First-principles data

formula; space group; case; functional; surface energy per unit area [J/m2]
NiPd₃O₈(011̄2) surface; R3̄m; non-spin-polarized; r²SCAN; 1.4